Calculated properties

- hydroxylated α-cristobalite SiO2(101) (single silanols, 4.9 OH/nm²), band of the O-H stretch of hydrogen-bonded OH bonded to Si (the higher in wavenumber of 2 such; one mode per cell) at the reacting site after the step Hf-O-H* + AlMe3 → Hf-O-AlMe2* + CH4 (earlier: HfCl4 binds at O-H and loses Cl as HCl, then H2O replaces the grafted group's Cl with OH, releasing HCl (three times)), cell covering 1.6 square nanometres: r2SCAN+rVV10 (remark: not checked against measurements; the product may have lower forms) IR intensity per cell with the field normal to the surface 140 km/mol
- ruthenium(0001) carrying a quarter monolayer of oxygen in hcp hollows, (2×2), band of the C-H stretch of CH3 bonded to N (the highest in wavenumber of 3 such; 3 modes per cell) at the reacting site after the step Ti(NMe2)4 → Ti(NMe2)3* + NMe2*, cell covering 1.0 square nanometres: rev-vdW-DF2 (remark: not checked against measurements; the product may have lower forms) IR intensity per cell with the field normal to the surface 55 km/mol
- Mo(110) with no preadsorbed species, band of the skeletal bend at C bonded to two C, Mo and N (mixed with the skeletal bend at CH bonded to two C and two Mo; the 2nd highest in wavenumber of 3 such; one mode per cell) at the reacting site after the step aniline → NHPh* + H* (aniline dissociates at a bond to H), cell covering 1.1 square nanometres: PBEsol (remark: not checked against measurements; the product may have lower forms) IR intensity per cell with the field normal to the surface 0.9 km/mol
- amorphous InGaZnO4 with 6.9 OH per nm², band of the In-O stretch of OH bonded to Ga and In (mixed with the skeletal bend at OH bonded to Ga and In; skeletal bend at Mo bonded to Cl and four O; one mode per cell) at the reacting site before the step O-MoO2Cl* + H2O → O-MoO2(OH)* + HCl (earlier: MoO2Cl2 binds at O-H and loses Cl as HCl), 1.2 nm² cell: rev-vdW-DF2 (remark: not checked against measurements; one small patch, and a learned potential made the glass; less sure, as it couples to atoms that were held) IR intensity per cell with the field normal to the surface 7.3 km/mol
- Ir(111) with no preadsorbed species, band of the bend of IrH bonded to 9 Ir and Si (the higher in wavenumber of 2 such; one mode per cell) at the reacting site after the step SiH3* → SiH2* + H* (earlier: SiH4 dissociates at its bond to H), cell covering 1.0 square nanometres: PBEsol (remark: not checked against measurements; one H had left the Si atom beforehand, which the equation doesn't show; the product may have lower forms) IR intensity per cell with the field normal to the surface 0.3 km/mol
- clean Si(001)-(2×1) surface, band of the antisymmetric Si-Cl stretch of Cl bonded to Si (2 modes per cell) at the reacting site after the step SiHCl3(g) → SiCl3* + H* (at the two atoms of one dimer (bare Ge and bare Ge)), cell covering 2.4 square nanometres: rev-vdW-DF2 (remark: not checked against measurements; the product may have lower forms) IR intensity per cell with the field normal to the surface 30 km/mol
- hydroxylated monoclinic HfO2(-111), with 2.3 terminal OH and 2.3 bridging OH per nm², band of the Hf-F stretch of F bonded to Hf and Mo (3 modes per cell) at the reacting site after the step O-H* + MoF6 → O-MoF5* + HF, 1.3 nm² cell: rev-vdW-DF2 (remark: not checked against measurements; other bonds also changed, which the equation doesn't show; the product may have lower forms; less sure, as it couples to atoms that were held) IR intensity per cell with the field normal to the surface 7.1 km/mol
- OH-terminated α-Al2O3(1-102) with 4.1 terminal OH nm⁻² and 4.1 bridging OH nm⁻², band of the O-H stretch of hydrogen-bonded OH bonded to three Al (3 modes per cell) at the reacting site before the step O-H* + SiMe3(NMe2) → O-SiMe3* + HNMe2, cell covering 1.2 square nanometres: r2SCAN+rVV10 (remark: not checked against measurements) IR intensity per cell with the field normal to the surface 440 km/mol
- β-Si3N4(0001) with NH2 and NH coverages of 6.0 and 6.0 nm⁻², band of the Si-N stretch of NH2 bonded to Hf and Si (one mode per cell) at the reacting site before the step N-Hf(NH2)(NMe2)2* + NH3 → N-Hf(NH2)2(NMe2)* + HNMe2 (earlier: Hf(NMe2)4 binds at N-H and loses NMe2 as HNMe2, then NH3 replaces the grafted group's NMe2 with NH2, releasing HNMe2), cell covering 1.5 square nanometres: r2SCAN+rVV10 (remark: not checked against measurements) IR intensity per cell with the field normal to the surface 51 km/mol
- half a monolayer of O in threefold-hollow sites on W(110), 2×1, band of the antisymmetric W-O stretch of O bonded to Si and three W (the lower in wavenumber of 2 such; one mode per cell) at the reacting site after the step SiMe3(NMe2) → SiMe3* + NMe2*, cell covering 1.1 square nanometres: PBEsol (remark: not checked against measurements; the product may have lower forms) IR intensity per cell with the field normal to the surface 0.0 km/mol
- Rh(111) with no preadsorbed species, band of the antisymmetric N-C stretch of CH3 bonded to N (mixed with the rock of CH3 bonded to N; the lower in wavenumber of 2 such; one mode per cell) at the reacting site before the step NMe2* + H* → HNMe2 (earlier: HNMe2 dissociates at a bond to H), cell covering 1.0 square nanometres: PBEsol (remark: not checked against measurements) IR intensity per cell with the field normal to the surface 0.0 km/mol